Computed values

formula  space group  system  functional  remark  result  observed
ordered Cd0.5Hg0.5S0.25Te0.75  #25  neutral mercury vacancy (next to 4 Te), 32-atom cell, from the pure elements  DFT (PBEsol)  -  defect formation enthalpy ΔHf 1.73 eV  -
MgHf2Ir3  P4/mmm  (110) surface, 8.9 Å film  DFT (r2SCAN)  -  mean distance to the closest neighbouring atom 2.691 Å; geometric slab thickness excluding atomic radii 6.995 Å; separation of the closest pair of atoms 2.569 Å  -
UPt2Sn  #194  (11-20) slab, 4.1 Å film  DFT (PBEsol)  -  mean distance to the closest neighbouring atom 2.639 Å; geometric slab thickness excluding atomic radii 2.357 Å; separation of the closest pair of atoms 2.608 Å  -
Mg3BN3  #123  neutral boron vacancy, 56-atom cell  DFT (r2SCAN)  doubtful  M_tot per cell 3 Bohr magnetons  -
IrIn2  -  slab model of the (110) surface, about 9 Å thick  hybrid DFT (HSE06)  doubtful  density of states within about 0.2 eV of the Fermi energy 0.385 states/eV per atom  -
ordered Sn0.3125Ge0.6875  #1  neutral germanium vacancy (site 11 of 11), 48-atom cell, Ge-rich  PET-OMat-S (machine-learned potential)  -  defect formation enthalpy ΔHf 0.75 eV  -
LiBaGaP2  #12  (100) slab, 21.6 Å film  DFT (r2SCAN)  -  electron affinity (EA) 2.57 eV  -
RuRhAl2  #123  -  DFT (r2SCAN)  -  mass density 8.104 g/cm^3; mean distance to the closest neighbouring atom 2.568 Å; average distance between Rh and its 8 nearest neighbours 2.602 Å  -
Ga3Al2BAs6  #156  neutral arsenic vacancy (site 2 of 6), 48-atom cell, from the pure elements  vdW-DF2  doubtful  defect formation enthalpy ΔHf 3.53 eV  -
In4Ga2PAs5  #25  germanium-on-arsenic substitution (site 3 of 5), 1 in 10  hybrid DFT (HSE06)  doubtful: it includes the strain energy of another functional's geometry  substitutional energy 1.57 eV  -
Hf2N2O  #139  chlorine-on-oxygen substitution, 1 in 5  hybrid DFT (HSE06)  -  calculated largest energy gap near the Fermi level 2.581 eV; calculated E_LUMO − E_HOMO 0.000 eV  -
Hf2Ni2GaBi  #122  (010) slab, 8.5 Å film  DFT (PBEsol)  -  γ_surf 1.88 J m⁻²  -
PtZn3  #59  (100) slab, 4.4 Å film  DFT (r2SCAN)  -  electron work function 4.47 eV  -
HfPt3S8  #12  aluminum-on-platinum substitution (site 2 of 2), 1 in 9  rVV10  -  substitutional energy -1.53 eV  -
chalcopyrite ZnSiP2  #122  lead-on-silicon substitution, 1 in 8  mBJ  -  calculated largest energy gap near the Fermi level 1.684 eV; calculated E_LUMO − E_HOMO 1.684 eV  undoped ZnSiP2 (I-42d): band gap = 2.2 eV (approximate value)
Sr8MgIn2  #71  (010) slab, 9.6 Å film  DFT (PBEsol)  -  calculated electronic band gap 0.00 eV  -